DFT results

β-Si3N4 (space group P63/m), +1.5% biaxial strain in the (0001) plane by PET-OMat-S (machine-learned potential) => energy relative to the unstrained cell 7.711 meV/atom, mean in-plane stress, positive in tension 7.639 GPa
monoclinic ordered Ge₀.₅Si₂.₅N₄ (space group Pm), -1.5% [001] uniaxial strain by PET-MAD-S 1.6 (machine-learned potential) => energy relative to the unstrained cell 2.171 meV/atom, uniaxial stress, positive in tension -4.325 GPa
tetragonal ordered Zn₂Ge₀.₅Si₀.₅O₄ (space group I4̄), [001], [100] shear strain component = +3.6% by rigid-ion Morse (force field) => energy relative to the unstrained cell 3.279 meV/atom, shear stress 2.490 GPa
rhombohedral TiTaNb₂Co₈ (space group R3m), +3% equibiaxial strain in (0001) by MACE-MPA-0 (machine-learned potential) => energy relative to the unstrained cell 21.14 meV/atom, mean in-plane stress, positive in tension 8.575 GPa
Zn7SSe6 (space group Imm2), +1.2% uniaxial strain along [100] by PET-OMAD-S (machine-learned potential) => energy relative to the unstrained cell 0.769 meV/atom, uniaxial stress, positive in tension 0.941 GPa
orthorhombic ordered Cd₀.₂₅Zn₀.₇₅Se₀.₁₂₅S₀.₆₂₅Te₀.₂₅ (space group Cmm2), +1% equibiaxial strain in (001) by Stillinger-Weber (force field) => energy relative to the unstrained cell 1.799 meV/atom, mean in-plane stress, positive in tension 1.208 GPa
trigonal ordered Al₀.₅Ga₁.₅NP (space group P3m1), +2.4% equibiaxial strain in (0001) by WC (remark: doubtful: it includes the strain energy of another functional's geometry) => energy relative to the unstrained cell -3.208 meV/atom
h-boron nitride (space group P6₃/mmc), +0.75% [11̄00] uniaxial strain by rVV10 => energy relative to the unstrained cell 1.276 meV/atom, uniaxial stress, positive in tension 6.066 GPa